Calculated properties

[DFT (PBEsol)] Zr6IrSb2 (space group P31m, No. 157), neutral Zr self-interstitial (Zr_i), 27-atom supercell: density of states within about 0.4 eV of the Fermi level = 0.752 states/eV per atom
[r2SCAN meta-GGA] AgCu2MnSe4 (space group I-42m, No. 121), Pb on the Ag site (Pb_Ag), 1/4 substitution: density of states within about 0.4 eV of the Fermi level = 0.499 states/eV per atom, spin polarisation near the Fermi level = 43.21 %, net spin moment of the cell = 9.926 μB, largest spin moment on one atom = 3.604 μB
[DFT (PBEsol)] hexagonal HfB2, Te on the B site (Te_B), 1/16 substitution: density of states within about 0.4 eV of the Fermi level = 0.258 states/eV per atom
[r2SCAN+rVV10] GaAl3N2As2 (space group P3m1, No. 156): density of states within about 0.4 eV of the Fermi level = 0.091 states/eV per atom
[DFT (PBEsol)] Mg2AgGeTe4 (space group I-42m, No. 121): density of states within about 0.4 eV of the Fermi level = 0.300 states/eV per atom
[optB88-vdW] Zr3AlN (space group Cmcm, No. 63), Hf on the Zr site (Hf_Zr) (14-fold site), 1/18 substitution: density of states within about 0.4 eV of the Fermi level = 0.624 states/eV per atom
[DFT (PBEsol)] SrPd2Ge2 (space group I4/mmm, No. 139), K on the Sr site (K_Sr), 1/5 substitution: density of states within about 0.4 eV of the Fermi level = 0.532 states/eV per atom
[OFR2] BaAu2GaSi (space group P4/nmm, No. 129), neutral Ga vacancy (V_Ga), 30-atom supercell: density of states within about 0.4 eV of the Fermi level = 0.537 states/eV per atom
[BLYP] Y2RuNi (space group Fm-3m, No. 225): density of states within about 0.4 eV of the Fermi level = 0.569 states/eV per atom
[DFT-LDA] A15 V3Al, Ge on the Al site (Ge_Al), 12.5% Ge doping: density of states within about 0.4 eV of the Fermi level = 1.481 states/eV per atom
[r2SCAN meta-GGA] PdF5 (space group C2/c, No. 15), neutral Pd vacancy (V_Pd), 36-atom supercell: density of states within about 0.4 eV of the Fermi level = 0.858 states/eV per atom
[HSE12s] Ca2AuGa (space group P4/mmm, No. 123): density of states within about 0.4 eV of the Fermi level = 0.481 states/eV per atom
[r2SCAN+SOC] BaMgAl2 (space group C2/m, No. 12): density of states within about 0.4 eV of the Fermi level = 0.612 states/eV per atom
[DFT (PBEsol)] AuCu2Sn (space group Amm2, No. 38), Li on the Cu site (Li_Cu) (site 2 of 3), 6.25% Li doping: density of states within about 0.4 eV of the Fermi level = 0.293 states/eV per atom
[r2SCAN+SOC] Ba4As (space group R-3m): density of states within about 0.4 eV of the Fermi level = 1.031 states/eV per atom
[DFT-LDA] Cu4Ni (space group I4/m, No. 87): density of states within about 0.4 eV of the Fermi level = 0.491 states/eV per atom
[HSE06 hybrid DFT] AgCu5P (space group P4/mmm, No. 123), neutral Cu-on-P antisite defect (Cu_P), 28-atom supercell: density of states within about 0.4 eV of the Fermi level = 0.236 states/eV per atom
[DFT-LDA] Ti2NbRu3 (space group P4/mmm), Pd substituting for Ru (site 3 of 4), 16.7% Pd: density of states within about 0.4 eV of the Fermi level = 0.859 states/eV per atom
[PBEsol+SOC] Pt2Al3 (space group P-3m1), Co substituting for Al (6-fold site), 1 in 18: density of states within about 0.4 eV of the Fermi level = 0.322 states/eV per atom, net spin moment of the cell = 2.138 μB, largest spin moment on one atom = 1.771 μB, largest orbital moment on one atom, in size = 0.177 μB
[r2SCAN+SOC] W2MoGe3Si3 (space group Fmm2), Ga substituting for Si (next to 1 Ge, 4 Mo, 4 Si and 1 W), 1 in 12: density of states within about 0.4 eV of the Fermi level = 0.200 states/eV per atom
[r2SCAN meta-GGA] Zr3RhCu2Al3 (space group P-62m, No. 189), Ga on the Al site (Ga_Al), 16.7% Ga doping: density of states within about 0.4 eV of the Fermi level = 0.682 states/eV per atom
[DFT (PBEsol)] LiCu2AgO4 (space group Pmm2, No. 25): density of states within about 0.4 eV of the Fermi level = 0.422 states/eV per atom, highest zone-centre vibration of the computed cell = 568.5 cm⁻¹
[rVV10] Hf3S4Te2 (space group P3m1, No. 156), neutral Hf vacancy (V_Hf) (site 2 of 3), 36-atom supercell (remark: doubtful: the cell, or its vacuum, may be too small for this result): density of states within about 0.4 eV of the Fermi level = 0.239 states/eV per atom
[TM] TiNbTe (space group P4/nmm): density of states within about 0.4 eV of the Fermi level = 0.750 states/eV per atom
[HSE06 hybrid DFT] Sc3C2 (space group R-3c), Lu substituting for Sc, 1 in 18 (remark: doubtful: the cells may differ in a second way, such as a distortion that only some of them made, so their differences needn't come from the stated change): density of states within about 0.4 eV of the Fermi level = 0.427 states/eV per atom
[r2SCAN meta-GGA] Zr7TaC4N4 (space group Pm, No. 6), neutral N vacancy (V_N) (site 3 of 4), 32-atom supercell: density of states within about 0.4 eV of the Fermi level = 0.300 states/eV per atom
[r2SCAN-L] AuAg2S2 (space group I4/mmm, No. 139): density of states within about 0.4 eV of the Fermi level = 0.231 states/eV per atom
[SCAN+rVV10] ScPd6PbGe (space group P-6, No. 174): density of states within about 0.4 eV of the Fermi level = 0.309 states/eV per atom, energy of mixing from ScPd6Ge2 and ScPd6Pb2 in the P-62m structure = 13.87 meV/atom
[r2SCAN meta-GGA] V3Ru (space group Cmcm, No. 63), Ta on the vanadium site (Ta_V) (site 1 of 2), 8.33% Ta doping: density of states within about 0.4 eV of the Fermi level = 0.661 states/eV per atom
[DFT (PBEsol)] TcPdO4 (space group P21/c, No. 14): density of states within about 0.4 eV of the Fermi level = 0.536 states/eV per atom
[r2SCAN+SOC] MgRh2PdB (space group P2/m, No. 10), Au on the Pd site (Au_Pd), 1/6 substitution: density of states within about 0.4 eV of the Fermi level = 0.708 states/eV per atom
[r2SCAN meta-GGA] Hf2MoRu (space group P4/mmm, No. 123), neutral Hf-on-Ru antisite defect (Hf_Ru), 32-atom supercell: density of states within about 0.4 eV of the Fermi level = 0.883 states/eV per atom